Crystal, Symmetry, System, Theory, Result
Sr2ZrPbO6, P4/mmm, on the lattice of Ba2ZrPbO6, PBE, softest optical mode frequency at q = 0 (negative if unstable) -159.5 cm⁻¹
In3PAsSb, No. 44, -, PET-MAD-S 1.6+D3(BJ) (machine-learned potential), softest optical mode frequency at q = 0 (negative if unstable) 45.96 cm⁻¹
TiNbS4, No. 187, -, GFN1-xTB (tight binding), softest optical mode frequency at q = 0 (negative if unstable) -33.75 cm⁻¹
rock-salt HfC, Fm-3m, +1% uniaxial strain along [001], PET-MAD-S 1.6 (machine-learned potential), softest optical mode frequency at q = 0 (negative if unstable) 379.0 cm⁻¹
stage-1 LiC6, -, +1.5% biaxial strain in the (0001) plane, PBEsol, softest optical mode frequency at q = 0 (negative if unstable) 234.5 cm⁻¹
YAg2, I4/mmm, +0.75% shear strain between [110] and [001], MACE-MPA-0 (machine-learned potential), softest optical mode frequency at q = 0 (negative if unstable) 95.46 cm⁻¹
Pb2Si3C5, No. 156, -, PET-OMat-S (machine-learned potential), softest optical mode frequency at q = 0 (negative if unstable) 47.78 cm⁻¹
MoSSe, -, "2D form, +1.2% uniaxial strain along a shortest lattice vector", PBE, softest optical mode frequency at q = 0 (negative if unstable) 198.6 cm⁻¹
hexagonal GaInO3, No. 194, -, PBEsol, softest optical mode frequency at q = 0 (negative if unstable) 82.20 cm⁻¹; average electronic part of the relative permittivity 4.545; directionally averaged long-wavelength refractive index 2.132
LiAgCl2, Pmn21, -, PBEsol, softest optical mode frequency at q = 0 (negative if unstable) 23.06 cm⁻¹
Gd2Au2GaSb, P-6m2, -, SevenNet-0 (machine-learned potential), softest optical mode frequency at q = 0 (negative if unstable) -56.32 cm⁻¹
Ba3SrSn2O8, Amm2, -, MACE-MPA-0 (machine-learned potential), softest optical mode frequency at q = 0 (negative if unstable) -51.32 cm⁻¹
GaIn2YO6, No. 146, -, MACE-MPA-0+D3(BJ) (machine-learned potential), softest optical mode frequency at q = 0 (negative if unstable) 132.6 cm⁻¹
CdAgHf2, No. 99, -, PW91, softest optical mode frequency at q = 0 (negative if unstable) 80.74 cm⁻¹
Ir2CoPdSi8, R-3m, -, MACE-MPA-0 (machine-learned potential), softest optical mode frequency at q = 0 (negative if unstable) 41.84 cm⁻¹
chalcopyrite BeSiN2, -, +2.4% uniaxial strain along [001], PBE, softest optical mode frequency at q = 0 (negative if unstable) 430.2 cm⁻¹; average electronic part of the relative permittivity 4.599; directionally averaged long-wavelength refractive index 2.145; birefringence Δn (ne − no) 0.021
Ga2InLuO6, No. 164, on the lattice of ScInGa2O6, PBEsol, softest optical mode frequency at q = 0 (negative if unstable) 78.00 cm⁻¹
Ca2MgOsO6, Fm-3m, -, MACE-MPA-0 (machine-learned potential), softest optical mode frequency at q = 0 (negative if unstable) -204.4 cm⁻¹
Zn6SSe5, Cm, -, Stillinger-Weber (force field), softest optical mode frequency at q = 0 (negative if unstable) 67.06 cm⁻¹
ZnTe, -, +1% biaxial strain in the (001) plane, PBE, softest optical mode frequency at q = 0 (negative if unstable) 182.3 cm⁻¹
AlAuAg, No. 160, -, SevenNet-l3i5 (machine-learned potential), softest optical mode frequency at q = 0 (negative if unstable) 54.96 cm⁻¹
RuCdP2, No. 160, -, PET-OMat-S (machine-learned potential), softest optical mode frequency at q = 0 (negative if unstable) 48.81 cm⁻¹
rhombohedral Sb, R-3m, at 1.5 GPa, PBE, softest optical mode frequency at q = 0 (negative if unstable) 93.29 cm⁻¹
AlIn5Sb4As2, No. 8, -, r2SCAN+D3(BJ)-ATM, softest optical mode frequency at q = 0 (negative if unstable) 36.52 cm⁻¹